HSE06 on r2SCAN geometries run on a-InGaZnO₄ (cooling rate 270 K/ps), O atom (neighbours Ga at 1.85 Å (which has 4 O), Ga at 1.85 Å (4 O), In at 2.26 Å (5 O); 2.37 Å from the defect) at an O vacancy (charge +2; the missing O was bonded to 2 Ga and 1 Zn; nearest metals Ga at 2.1 Å, Ga at 2.7 Å, Zn at 2.7 Å, Ga at 3.4 Å and Zn at 3.9 Å) (remark: such values missed their lab check; a learned potential made the glass) finished: quadrupole coupling C_Q of ¹⁷O = 5.98 MHz, field-gradient asymmetry η = 0.43